Simulation summary

1. Sc3Pd5Ag (P6_3/mcm, hexagonal): r2SCAN reflectance dip wavelength 530 nm, dip reflectivity R_dip 40 %
2. PaZrI6 (P-31m): r2SCAN+rVV10 number of electrons in occupied 6d states per Pa atom 2.5, number of electrons in occupied 5f states per Pa atom 1.9, barycentre of the filled part of the Pa 5f band referenced to the valence band edge Ev -0.82 eV, number of electrons in occupied 4d states per Zr atom 2.9, barycentre of the filled part of the Zr 4d band referenced to the valence band edge Ev -3.09 eV, number of electrons in occupied 5p states per I atom 5.2